Computed values

We ran rev-vdW-DF2 on interstitial N in the subsurface of Al/Ru-terminated RuAl(110) (nitrogen overlayer of 5.3 atoms/nm² (4 per cell), most loosely bound atom at its most stable interstitial site 2.15–4.3 Å deep, others left adsorbed) (remark: this method missed its lab check on pure metals) and found that its energy difference ΔE with respect to N at the surface adsorption site is 0.85 eV.
We ran BEEF-vdW on rescaled rev-vdW-DF2 geometries on interstitial N in the subsurface of Si/Ti-terminated TiSi(210) (axes b < c < a, the most weakly bound atom of an adsorbed layer of 10.3 N atoms/nm² (10 per cell), with the others left on the surface, most stable site up to 2.15 Å deep) (remark: the same calculation in rev-vdW-DF2 missed its lab check on pure metals; the layer reconstructs the surface, and other reconstructions may be lower; reference state: metastable, as a structure with one of the layer's atoms under the surface lies lower) and found that its energy difference ΔE with respect to N at the surface adsorption site is -0.01 eV.